Computed values

NiFeSe4 in No. 14 / DFT (r2SCAN) / energy above the ground-state hull: 20 meV atom⁻¹ / atomisation energy per atom: 3.54 eV per atom / ρ: 6.95 g cm⁻³
BaGa3Ge in No. 107 / DFT (r2SCAN) / ε′(633 nm): 4.9 / imaginary relative permittivity (2nk) at 633 nm: 28
Zr3PtAu2Al3 in No. 189 / DFT (r2SCAN) / Vzz(Zr): -6.08 ×10²¹ V/m² / zirconium electric field gradient (EFG) asymmetry parameter: 0.86 / magnitude of CQ(Zr): 25.9 MHz / highest NQR transition frequency for Zr: 7.00 MHz / Vzz(Al): 0.77 ×10²¹ V/m² / aluminum electric field gradient (EFG) asymmetry parameter: 0.43
Sr2PtGa in No. 11 / DFT (r2SCAN) / average QTAIM atomic volume of Sr: 22.2 Å^3 / average QTAIM atomic volume of Pt: 39.4 Å^3 / average QTAIM atomic volume of Ga: 32.2 Å^3
Zr3SbSe8 in No. 166 / r2SCAN+rVV10 / density of states at the Fermi energy: 0.19 per eV per atom
Li2SiF6 in P321 / DFT (r2SCAN) / C11: 109 GPa / C12: 37.1 GPa / C13: 27.7 GPa / C33: 83.1 GPa / C44: 26.1 GPa / C14: -1.0 GPa
AuUI6 in C2/m / r2SCAN+rVV10 / magnetic moment on the gold atom: -0.18 μB / magnetic moment on the uranium atom: 1.81 μB
GdNiCuSi2 in No. 119 / DFT (r2SCAN) / n(Gd 5d) per atom summed over filled states: 2.4 / Gd 5d-band center vs. EF (occupied states): -2.91 eV / n(Gd 4f) per atom summed over filled states: 7.0 / Gd 4f-band center vs. EF (occupied states): -4.97 eV / n(Ni 3d) per atom summed over filled states: 8.9 / Ni 3d-band center vs. EF (occupied states): -2.08 eV
Cu6GeMoS8 in No. 216 / DFT (r2SCAN) / electron DOS effective mass: 2.7 m_e / effective density of states for electrons at T = 300 K: 1.1e+20 cm⁻³ / E_CB2 − E_CB1: 0.49 eV / effective hole mass: 1.9 m_e / hole density-of-states effective mass: 4.2 m_e / effective density of states for holes at T = 300 K: 2.1e+20 cm⁻³
Mn4BiSb3 in No. 25 / DFT (r2SCAN) / ΔHf: -0.18 eV per atom
Pb4AtBr7 in P3m1 / r2SCAN+rVV10 / electron DOS effective mass: 0.66 m_e / effective density of states for electrons at T = 300 K: 1.4e+19 cm⁻³ / E_CB2 − E_CB1: 0.12 eV / effective hole mass: 4.4 m_e / hole density-of-states effective mass: 7.6 m_e / effective density of states for holes at T = 300 K: 5.3e+20 cm⁻³
Ba5In5Sn in P-6m2 / DFT (r2SCAN) / average QTAIM atomic volume of Ba: 32.6 Å^3 / average QTAIM atomic volume of In: 34.0 Å^3 / average QTAIM atomic volume of Sn: 67.7 Å^3
SrIrAlSi2 in No. 119 / DFT (r2SCAN) / mean Bader effective charge QB of Sr: 1.32 e / mean Bader effective charge QB of Ir: -1.70 e / mean Bader effective charge QB of Al: 1.98 e / mean Bader effective charge QB of Si: -0.80 e
AuCu3-type LaBi3 / r2SCAN+rVV10 / n(La 5d) per atom summed over filled states: 2.1 / n(La 4f) per atom summed over filled states: 0.2 / La 4f-band center vs. EF (occupied states): -1.12 eV / n(Bi 6s) per atom summed over filled states: 1.8 / Bi 6s-band center vs. EF (occupied states): -10.92 eV / n(Bi 6p) per atom summed over filled states: 3.2
YAc2MoO6 in P21/c / r2SCAN+U / n(Mo 4d) per atom summed over filled states: 4.0 / VBM-referenced center of mass of the occupied Mo 4d partial DOS: -2.57 eV / n(O 2p) per atom summed over filled states: 4.8 / VBM-referenced center of mass of the occupied O 2p partial DOS: -3.26 eV
Ba7Zr(BO3)6 in No. 148 / DFT (r2SCAN) / C15: 1.5 GPa